| compound | symmetry | method | powder d [pm/V] | largest d with pump and harmonic polarised alike [pm/V] | Miller ratio [pm/V] |
|---|---|---|---|---|---|
| LaNb7O19 | P321 | r²SCAN | 0.74 | 1.08 | 0.007 |